Computed values

(10-10) surface of β-phase Si3N4, originally clean, then O-substituted (2 N replaced by 3 O, 0.8 per nm²), recoil ejection of Si from the surface, Si launched straight out along the surface normal, E_recoil = 22.26 eV, 3×Si-N + 1×Si-O bonds, 2.20 Å under the highest atom, A = 1.32 nm², T = 0 K, one run | r2SCAN molecular dynamics | restoring force F acting on the recoiling Si atom at 4.44 fs: 5.19 eV/Å | restoring force F acting on the recoiling Si atom at 9.16 fs: 3.09 eV/Å | restoring force F acting on the recoiling Si atom at 13.32 fs: 5.51 eV/Å | restoring force F acting on the recoiling Si atom at 18.73 fs: 5.09 eV/Å | restoring force F acting on the recoiling Si atom at 23.74 fs: 5.93 eV/Å | restoring force F acting on the recoiling Si atom at 30.65 fs: 5.90 eV/Å